full matrix elements in PBEsol, on HSE06's bands gives GeSi4S6 (space group F-43m, #216) (carriers: both) a mobility of electrons from a full-matrix-element calculation of 340 cm²/(V s) and a hole mobility μh (full matrix elements) of 8 cm²/(V s).
full matrix elements in PBEsol, on HSE06's bands gives InAlSb2 (space group I-42d, #122) (carriers: electrons) (remark: not converged) a mobility of electrons from a full-matrix-element calculation of 9500 cm²/(V s).
full matrix elements in PBEsol, on HSE06's bands gives Cu2Al2Te3Se (space group Fmm2, #42) (carriers: electrons) a mobility of electrons from a full-matrix-element calculation of 790 cm²/(V s).
full matrix elements in PBEsol, on HSE06's bands gives MgGa2SnN4 (space group I-42m, #121) a mobility of electrons from a full-matrix-element calculation of 1700 cm²/(V s).
full matrix elements in PBEsol, on HSE06's bands predicts that delafossite AgScO2 (space group R-3m, #166) (carriers: electrons) has a mobility of electrons from a full-matrix-element calculation of 94 cm²/(V s).
full matrix elements in PBEsol, on HSE06's bands gives SmBiO3 (space group R-3, #148) (carriers: electrons) a mobility of electrons from a full-matrix-element calculation of 44 cm²/(V s).
full matrix elements in PBEsol, on HSE06's bands predicts that copper aluminum sulfide (space group Pna2_1, #33) (carriers: electrons) has a mobility of electrons from a full-matrix-element calculation of 620 cm²/(V s).
full matrix elements in PBEsol, on HSE06's bands predicts that Na2PdH4 (space group I4/mmm, #139) (carriers: electrons) has a mobility of electrons from a full-matrix-element calculation of 43 cm²/(V s).